Simulation summary

formula & symmetry & case & method & result \\
\hline
cubic CTa & - & under an applied pressure of 4 GPa & LDA (VWN) & electronic DOS in a window of about ±0.2 eV centered on the Fermi energy 0.307 states/eV per atom; mean magnitude of the group velocity on the Fermi surface 9.774 10⁵ m/s \\
Al$_{3}$Co$_{2}$Rh & P$\bar{3}$m1, no. 164 & - & PBEsol & formation energy -0.76 eV per atom \\